Calculated properties

A Zn atom (bonded to 4 O and 1 H; to 4 O without the defect; 2.23 Å from the defect) at interstitial H (charge -1; as H on metal; nearest metals Zn at 1.7 Å, In at 1.9 Å, Zn at 2.2 Å, Zn at 3.3 Å and In at 3.5 Å) in amorphous In-Ga-Zn oxide (In:Ga:Zn = 5:1:6) was studied in LAK on r2SCAN geometries (remark: such values missed their lab check; a learned potential made the glass; usually not the lowest form at this charge), where its ⁶⁷Zn NQCC (C_Q) equals 30.0 MHz.

the elementary step SiH₃F* → SiH₂F* + H* on the Si-terminated (210) surface of HfSi (cell with b < c < a) was studied in r2SCAN+rVV10//rev-vdW-DF2 (remark: the same calculation in rev-vdW-DF2 missed its lab check), where its activation energy from the adsorbed reactant equals 0.32 eV and its transition-state energy relative to the gas-phase reactant equals -1.22 eV.

Within r2SCAN on HSE06 geometries, Mn on Ga's site next to interstitial F in wurtzite GaN (P63mc) (charge -1, spin 2, about Cs symmetry, nucleus: F with 1 Mn at 1.82 Å and 2 Ga at 2.04 Å, part of the defect, 1.82 Å from the atom with the most spin) (remark: in a test radical the isotropic part was over 25% off the all-electron value) is found to have an isotropic ¹⁹F hyperfine coupling constant of 8.68 MHz and an anisotropic hf coupling A_aniso of ¹⁹F (A∥ = A_iso + 2A_aniso) of -9.38 MHz.

Within HSE06 ΔSCF, a Si atom (bonded to 3 Si at 2.33 to 2.35 Å and 1 Ge at 2.39 Å; 3.2 Å from the defect's centre; 6.3 Å into the Si0.5Ge0.5 from the interface) at interstitial H (charge +1; 8.3 Å into the Si0.5Ge0.5 from the interface) in a stack of pseudomorphic Si0.5Ge0.5 on Si(001) (remark: atoms' shifts narrowly missed their lab check; one small model of the interface; the frozen core made Si's shifts 12% too large in test molecules) is found to have a Si 2p core-level shift (CLS) from the mean binding energy inside the Si₀.₅Ge₀.₅ in the absence of the defect of 0.33 eV.

Within spin-polarized r2SCAN+rVV10 on geometries relaxed without spin, a shorted capacitor of tetragonal (P42/nmc) ZrO2 (100) between O-ended IrO2(100) electrodes (8 cation planes thick, clamped to the polar phase's lattice, pseudocubic indices, fourfold axis in the plane along the polar phase's long axis, rutile IrO2 strained to fit the film, single domain) (remark: the same calculation in HSE06 missed its lab check) is found to have a conduction band offset from the electrode Fermi level, mean of both interfaces of 2.46 eV and a hole Schottky barrier φp (top and bottom interface average) of 2.08 eV.

The reaction PH2* + H* → PH* + H2(g) (elimination from an adsorbed fragment; the group's H leaves with the other site's H) at neighbouring atoms of two dimers in one row (Ge-PH2 and Ge-H) on otherwise H-covered Ge(001)-2×1 (2.56 nm² cell) was studied in transition-state theory on r2SCAN+rVV10 (remark: not checked against measurements; a spin crossing wasn't calculated), where its log10 of k in 1/s for the activated step at a temperature of 300 °C equals -2.9, its log10 of k in 1/s for the activated step at a temperature of 400 °C equals -0.2 and its log10 of k in 1/s for the activated step at a temperature of 500 °C equals 1.8.

The band of the rock of CH3 bonded to N (the highest in wavenumber of 3 such; 3 modes per cell) at the reacting site after the step N-H* + Hf(NMe2)4 → N-Hf(NMe2)3* + HNMe2 on β-Si₃N₄(101̄0) with surface densities of 4.5 nm⁻² for NH₂ and 4.5 nm⁻² for NH (1.3 nm² cell) was studied in DFT-PBEsol (remark: not checked against measurements; the product may have lower forms), where its out-of-plane IR intensity per cell equals 23 km/mol.

Within r2SCAN+rVV10, a surface Ti atom (bonded to 6 O; 1.5 Å below the adsorbate-free surface's top heavy atom) beside reacted NF3 (split into NO (with O from the slab, with no bond to the surface) and 3 × F (on Ti)) on hydroxyl-covered anatase TiO₂(001) with a terminal OH density of 4.7 × 10¹⁴ cm⁻² (coverage 0.78 per nm²) (remark: the real surface's full reconstruction is left out; other products may be lower) is found to have a smallest bonded Ti–O distance of 1.81 Å and a maximum bond distance r_max(Ti–O) of 2.09 Å.

An In atom (neighbours O at 2.14, 2.15, 2.16, 2.18 and 2.34 Å; H at 1.96 Å; nearest metal In at 3.25 Å; 1.96 Å from the defect) at an O vacancy holding two H (charge +2; as one H on metal and a hydroxyl; the missing O was bonded to 4 In; nearest metals In at 2.1 Å, In at 2.1 Å, In at 2.4 Å, In at 2.6 Å and In at 3.5 Å) in a-In₂O₃ was studied in DFT (r2SCAN) (remark: such values missed their lab check, which had only other elements; a learned potential made the glass), where its ¹¹⁵In C_Q equals 137 MHz and its electric field gradient asymmetry parameter equals 0.51.

Within LAK on r2SCAN geometries, an In atom (bonded to 5 O and 1 H; to 6 O without the defect; 2.42 Å from the defect) at an O vacancy holding one H (charge -1; as H on metal; the missing O was bonded to 3 In and 1 Ga; nearest metals In at 1.6 Å, Ga at 1.7 Å, In at 2.4 Å, In at 2.4 Å and Ga at 3.6 Å) in indium gallium oxide (amorphous, 1 In per 1 Ga) (remark: such values missed their lab check, which had only other elements; a learned potential made the glass; metals trap two of the electrons, and in HSE06 such forms are almost never as stable as charge +1; the sign means little, as η is near 1) is found to have a ¹¹⁵In C_Q of 209 MHz.

The reaction SiCl4(g) + H* → SiCl3* + HCl(g) (exchange with a surface group; the two bonds swap partners) at a surface Si atom on Si(001)-(2×1):H (2.36 nm² cell) was studied in transition-state theory on rev-vdW-DF2//r2SCAN+rVV10 (remark: not checked against measurements; another reaction may be faster), where its lg(r/s⁻¹) per free surface site, gas → TS, 1 Torr, 400 °C equals -9.5, its lg(r/s⁻¹) per free surface site, gas → TS, 1 Torr, 600 °C equals -6.6, its lg(r/s⁻¹) per free surface site, gas → TS, 1 Torr, 800 °C equals -4.8, its lg(r/s⁻¹) per free surface site, gas → TS, 1 Torr, 1000 °C equals -3.5, its log10 k_ads→TS (k in s⁻¹) at 400 °C equals -0.6 and its log10 k_ads→TS (k in s⁻¹) at 600 °C equals 2.6.

Within r2SCAN on HSE06 geometries, the lithium-zirconium pair (Li(Ga)–Zr(Ga)) in beta-Ga₂O₃ (C2/m, monoclinic) (charge +1, spin 1, on the Ga site with 4 O at a mean 1.84 Å and the Ga site with 6 O at a mean 2.00 Å, about C1 symmetry, nucleus: Zr with 6 O at 2.03 to 2.17 Å, part of the defect, 4.85 Å from the atom with the most spin) (remark: the isotropic part is numerically unsure by about 3 MHz; the isotropic part lacks core polarization; in a test radical the isotropic part was over 25% off the all-electron value) is found to have an isotropic component of the ⁹¹Zr hyperfine tensor of 0.01 MHz.

Within RPBE//r2SCAN+rVV10, a neutral Se atom on As's site in clean GaAs (111)A substrate with the (2×2) surface structure (1.66 nm² cell) (remark: r2SCAN+rVV10 missed its lab check; includes a rearrangement of the surface; may include the trapping of the dopant's carrier) is found to have an E_seg, 6th → 2nd atomic layer (4-fold site), negative if favorable of -0.18 eV.

a vanadium adatom on ruthenium (0001) was studied in r2SCAN+rVV10 (remark: this method missed its lab check on metal adatoms), where its Eb of the adatom relative to the free atom (negative = bound) equals -4.984 eV.

the first-formed intermediate in the aqueous reaction of HF with the ZrO₂ model cluster Zr(OH)₃-OZr(OH)₃ that cleaves the zirconium–oxygen bond (6 further explicit waters, etchant at 1 mol/L, a path on which the metal first binds the new group; at this point: with the bond whole and a new group other than water on the metal) was studied in B3LYP-D4/C-PCM, where its d(Zr–O) for the bond to the leaving group equals 1.967 Å, its interatomic distance between Zr and F in the new bond equals 2.047 Å and its angle between the newly bound group and the leaving group at the reaction center equals 163 °.

Within r2SCAN+rVV10, anatase TiO2 with 4 Zn for Ti and 8 Ta for Ti in 12 formula units (lowest arrangement found, stress-free, space group P-1, the ideal anatase cell's axes a ≤ b) (remark: not checked against measurements) is found to have an a-axis lattice constant of 3.857 Å, a length of lattice vector b of 3.876 Å, a cell length c of 10.206 Å, a V per formula unit of 38.13 Å^3 and a max. cell-angle deviation from 90° of 0.6 °.

The nearest metal to an H on metal at interstitial H (charge -1) in amorphous In-Ga-Zn oxide (In:Ga:Zn = 10:1:1) was studied in r2SCAN ΔSCF (remark: not checked against measurements; a learned potential made the glass; some sites aren't minima in HSE06; some sites include a lasting rearrangement of the glass; most sites probably have a lower form), where its dispersion (1 s.d.) of indium 3d core-level shifts among the 24 such sites occupied by indium equals 0.24 eV.

Within LAK on r2SCAN geometries, an O atom (bonded to 3 In; 3.28 Å from the defect) at an O vacancy (charge +2; the missing O was bonded to 4 In; nearest metals In at 2.3 Å, In at 2.3 Å, In at 2.5 Å, In at 2.7 Å and Ga at 3.8 Å) in amorphous In-Ga oxide (In:Ga = 2:1) (remark: such values missed their lab check; a learned potential made the glass) is found to have an oxygen-17 quadrupolar coupling C_Q of 4.41 MHz.

Within PBEsol ΔSCF on HSE06 geometries, a Si atom (bonded to 1 O at 1.65 Å and 3 Si at 2.38 to 2.49 Å; 1.3 Å from the defect's centre; 0.4 Å into the Si from the Si/SiO2 interface at the channel's upper face) at an O vacancy (charge 0; 0.1 Å into the amorphous SiO2 from the Si/SiO2 interface at the channel's upper face) in a stack of ZrO₂/SiO₂ gate stack on Si(001) (remark: atoms' shifts narrowly missed their lab check; one small model of the interface; the frozen core made Si's shifts 12% too large in test molecules) is found to have a Si 2p binding energy minus its mean over interior atoms of the silicon without the defect of 1.07 eV, a Si 2p ΔBE (initial-state part, ref. mean BE inside the Si without the defect) of 0.80 eV and a contribution of final-state effects to ΔEB(Si 2p), measured from the mean EB inside the Si without the defect of 0.27 eV.

Within RPBE ΔSCF on r2SCAN+rVV10 geometries, an Al atom (in CH3Al; bonded to C, and to N of the surface) of the adsorbed product of the step AlMe2* → AlMe* + Me* (earlier: AlMe3 monomer dissociates at its bond to Me) on clean (100) surface of TiN (coverage 0.86 per nm²) (remark: its lab check passed, but had no case like this; the program warned about the relaxation's electronic state; its calibration, in a metal, may not carry over; the product may have lower forms) is found to have an Al 2p3/2 BE (vs. EF, one-point calibration to experiment) of 72.36 eV.

Within DFT (r2SCAN), an O atom (bonded to 1 In and 3 Zn; 3.35 Å from the defect) at interstitial H (charge -1; as a hydroxyl; nearest metals Zn at 2.4 Å, Zn at 2.4 Å, Zn at 2.7 Å, Zn at 2.8 Å and Zn at 2.9 Å) in amorphous In-Zn oxide (In:Zn = 1:3) (remark: not checked against measurements; a learned potential made the glass; it may ionize in a larger cell; metals trap two of the electrons, and in HSE06 such forms are almost never as stable as charge +1; includes a lasting rearrangement of the glass; without the cell's charged background, about 0.2 eV higher per unit of positive charge; with the core hole its sign may differ) is found to have an O 1s BE shift (initial state only) vs. mean O BE of the defect-free film of 0.24 eV and an initial-state ΔBE(O 1s) vs. the same atom without the defect of 0.03 eV.

gaseous PCl2(hmds)⁺ (doublet, cation of: (bis(trimethylsilyl)amino)dichlorophosphine) was studied in ωB97X-D3(BJ), where its stockholder (Hirshfeld) charge on P equals 0.44 e, its least positive Hirshfeld charge at a single Cl center equals 0.08 e, its maximum Hirshfeld partial charge among the Cl atoms equals 0.10 e, its Hirshfeld charge on the bis(trimethylsilyl)amido ligand equals 0.38 e, its Hirshfeld spin population on the P atom equals 0.52 and its lowest spin population on an individual chlorine atom from Hirshfeld analysis equals 0.12.

Within optB88-vdW//rev-vdW-DF2, the SiHN(C(CH₃)(NCH₃))(CH₃)* → Me-amd* + SiH* step on NiSi(010) (Ni/Si termination, axes b < a < c) (Me-amd: N,N'-dimethylacetamidinate) (remark: the same calculation in rev-vdW-DF2 missed its lab check) is found to have an activation energy from the adsorbed reactant of 0.48 eV.

An In atom (bonded to 5 O; to 6 O without the defect; 2.29 Å from the defect) at an O vacancy (charge +2; the missing O was bonded to 1 In and 2 Zn; nearest metals Zn at 2.0 Å, Zn at 2.1 Å, In at 2.3 Å, Zn at 3.2 Å and In at 3.6 Å) in amorphous In-Zn oxide (In:Zn = 5:1) was studied in HSE06 on r2SCAN geometries (remark: such values missed their lab check, which had only other elements; a learned potential made the glass), where its ¹¹⁵In C_Q equals 356 MHz.